First-principles data

| Formula | System | Theory | Effective coordination number of Pr | Mean bond length of Pr [Å] | Effective coordination number of Zr | Mean bond length of Zr [Å] | Effective coordination number of O | Mean bond length of O [Å] |
|---|---|---|---|---|---|---|---|---|
| Pr-doped m-ZrO₂ (P21/c), 18.8 cat% Pr, with 4.69% compensating O vacancies | fully relaxed, single Zr₂₆Pr₆O₆₁ SQS | r2SCAN+rVV10 | 6.6 | 2.377 | 6.3 | 2.134 | 3.2 | 2.157 |
| monoclinic (P21/c) ZrO2 with Pr on 12.5% of the cation sites and compensating vacancies on 3.12% of the O sites | stress-free, one quasi-random Zr28Pr4O62 cell | r2SCAN+rVV10 | 6.7 | 2.372 | 6.5 | 2.138 | 3.3 | 2.153 |